Calculated properties

Compound & Case & Theory & Remark & Shift of the electron barrier (positive if the effective work function rises) [eV] \\
\hline
oxygen vacancy in an orthorhombic Hf$_{0.5}$Zr$_{0.5}$O$_2$ capacitor with TiN(111) electrodes and 5.6 additional oxygen atoms per nm² & o-Hf$_{0.5}$Zr$_{0.5}$O$_2$, interface 1, distance to outer electrode plane 4.1 Å, first shell 2 Hf + 2 Zr, 6.3×10¹³/cm² & r2SCAN meta-GGA & one site in one model; another form of the defect shifts it differently; the oxide holds a little charge at the Fermi level; only its sign was checked against measurements & 0.20 \\
O substituting for N in a TiN(001)/monoclinic HfO$_2$(010)/TiN(001) stack & 6-fold Ti-coordinated site in the electrode, 4.2 Å from interface 2, 9.4×10¹³ cm⁻² & LAK & one site in one model; only its sign was checked against measurements & 0.01 \\
O substituting for N in a TiN(001)/monoclinic ZrO$_2$(010)/TiN(001) stack & 6-fold Ti-coordinated site in the electrode, 4.2 Å from interface 1, 9.2×10¹³ cm⁻² & HSE06 hybrid DFT & one site in one model; only its sign was checked against measurements & 0.02 \\